Compound; Space group; System; Method; Remark; Result
MgZrSb2; P-3m1; (10-10) surface, 14.1 Å film; MS-B86bl; -; electronic density of states near the Fermi level (within about 0.2 eV) 0.327 states/eV per atom
cation-ordered rock-salt Li3NbO4; -; P replacing O (P_O) (next to 3 Li and 3 Nb), 1-in-16 replacement; mTASK; -; "net spin magnetization integrated over the cell 1 μ_B; max. atomic spin moment m_s 0.357 μ_B"
V3Mn2Al2; R-3m, #166; neutral vanadium vacancy (Vac_V) (4-fold site), 28-atom supercell; r2SCAN; doubtful; "electronic density of states near the Fermi level (within about 0.4 eV) 0.580 states/eV per atom; max. atomic spin moment m_s 3.343 μ_B"
AuN2Se; P-1, #2; -; rev-vdW-DF2; -; "m_h* (harmonic average over directions) 0.749 m_e; highest zone-center phonon frequency of the computed cell 2413 1/cm"